Calculated properties

Within r2SCAN, TaNbVMo [#216] is found to have an absolute value of the spin moment μS at the V site (SOC included) of 1.46 μ_B.
Ca2RhIr2 [#71] was studied in r2SCAN, where its absolute value of the spin moment μS at the Rh site (SOC included) equals 0.41 μ_B.
Within r2SCAN, AlPu3S6 [Cmc21] is found to have an absolute value of the spin moment μS at the Pu site (SOC included) of 4.54 μ_B.
Tl2CdVF6 [#225] was studied in r2SCAN+U, where its absolute value of the spin moment μS at the V site (SOC included) equals 2.27 μ_B and its net μ_spin (SOC) equals 3.00 μB per formula unit.
Within r2SCAN+U, NpVF6 [#225] is found to have an absolute value of the spin moment μS at the Np site (SOC included) of 2.57 μ_B, an absolute value of the spin moment μS at the V site (SOC included) of 2.17 μ_B and a net μ_spin (SOC) of 5.86 μB per formula unit.
Na5IrO6 [#12] was studied in r2SCAN, where its absolute value of the spin moment μS at the Ir site (SOC included) equals 0.72 μ_B and its net μ_spin (SOC) equals 1.87 μB per formula unit.
Pd7Pt4Cu [#164] was studied in r2SCAN, where its absolute value of the spin moment μS at the Pt site (SOC included) equals 0.12 μ_B and its net μ_spin (SOC) equals 1.47 μB per formula unit.
Within r2SCAN, TlNi2Se2 [#139] is found to have an absolute value of the spin moment μS at the Ni site (SOC included) of 0.78 μ_B.
Within r2SCAN, Ta2MoCr [#123] is found to have an absolute value of the spin moment μS at the Ta site (SOC included) of 0.16 μ_B and an absolute value of the spin moment μS at the Cr site (SOC included) of 1.09 μ_B.
Within r2SCAN, Na2AmIO6 [#148] is found to have an absolute value of the spin moment μS at the Am site (SOC included) of 5.17 μ_B and a net μ_spin (SOC) of 5.82 μB per formula unit.
NaNpSn2Cl8 [P-1] was studied in r2SCAN+rVV10, where its absolute value of the spin moment μS at the Np site (SOC included) equals 3.55 μ_B and its net μ_spin (SOC) equals 3.88 μB per formula unit.
Tl2CuCdF6 [#139] was studied in r2SCAN+U, where its absolute value of the spin moment μS at the Cu site (SOC included) equals 0.80 μ_B.
VPdPtAu [#99] was studied in r2SCAN, where its absolute value of the spin moment μS at the V site (SOC included) equals 1.43 μ_B.
Fe5Pt [#65] was studied in r2SCAN, where its absolute value of the spin moment μS at the Fe site (SOC included) equals 2.95 μ_B, its absolute value of the spin moment μS at the Pt site (SOC included) equals 0.57 μ_B and its net μ_spin (SOC) equals 14.67 μB per formula unit.
Within r2SCAN+U, AgW(PO4)2 [#12] is found to have an absolute value of the spin moment μS at the W site (SOC included) of 0.44 μ_B.
Within r2SCAN, MnPaPu2O8 [P-1] is found to have an absolute value of the spin moment μS at the Mn site (SOC included) of 3.30 μ_B, an absolute value of the spin moment μS at the Pu site (SOC included) of 3.41 μ_B and a net μ_spin (SOC) of 11.70 μB per formula unit.
Zr3WMn8 [#1] was studied in r2SCAN, where its absolute value of the spin moment μS at the W site (SOC included) equals 0.17 μ_B and its net μ_spin (SOC) equals 0.51 μB per formula unit.
Within r2SCAN, HfZr3Mn8 [#160] is found to have an absolute value of the spin moment μS at the Hf site (SOC included) of 0.16 μ_B and a net μ_spin (SOC) of 4.74 μB per formula unit.
Within r2SCAN+rVV10, Ta2VSe4S2 [#160] is found to have an absolute value of the spin moment μS at the Ta site (SOC included) of 0.32 μ_B, an absolute value of the spin moment μS at the V site (SOC included) of 1.12 μ_B and a net μ_spin (SOC) of 2.40 μB per formula unit.
CsNpO2(CO3) [#194] was studied in r2SCAN, where its absolute value of the spin moment μS at the Np site (SOC included) equals 1.49 μ_B.
NiInPuO6 [P-31c] was studied in r2SCAN+U, where its absolute value of the spin moment μS at the Ni site (SOC included) equals 1.66 μ_B and its absolute value of the spin moment μS at the Pu site (SOC included) equals 1.07 μ_B.
NbVAu [#2] was studied in r2SCAN, where its absolute value of the spin moment μS at the V site (SOC included) equals 1.20 μ_B.
Cs2PbCrCl6 [I4/m] was studied in r2SCAN+U+rVV10, where its absolute value of the spin moment μS at the Cr site (SOC included) equals 3.44 μ_B.
Within r2SCAN, HfCoIrGa [F-43m] is found to have an absolute value of the spin moment μS at the Co site (SOC included) of 1.48 μ_B.
Within r2SCAN, KAc2RuO5 [#127] is found to have an absolute value of the spin moment μS at the Ru site (SOC included) of 1.62 μ_B.
PbMn(PO4)2 [C2/m] was studied in r2SCAN+U, where its absolute value of the spin moment μS at the Mn site (SOC included) equals 2.54 μ_B.
SrCaFeSnO6 [#216] was studied in r2SCAN+U, where its absolute value of the spin moment μS at the Fe site (SOC included) equals 3.53 μ_B and its net μ_spin (SOC) equals 4.00 μB per formula unit.
Within r2SCAN, GdWO4Br (gadolinium bromide tungstate) [#2] is found to have an absolute value of the spin moment μS at the Gd site (SOC included) of 6.84 μ_B.
Within r2SCAN+rVV10, PuBrCl3 [Cmcm] is found to have an absolute value of the spin moment μS at the Pu site (SOC included) of 3.70 μ_B and a net μ_spin (SOC) of 3.86 μB per formula unit.
TaNbVW [Pmmm] was studied in r2SCAN, where its absolute value of the spin moment μS at the V site (SOC included) equals 1.44 μ_B.
Within r2SCAN, NbMn4Sn [#216] is found to have an absolute value of the spin moment μS at the Mn site (SOC included) of 2.75 μ_B.
BaHg2F8 [#5] was studied in r2SCAN, where its absolute value of the spin moment μS at the Hg site (SOC included) equals 0.33 μ_B and its absolute value of the spin moment μS at the F site (SOC included) equals 0.16 μ_B.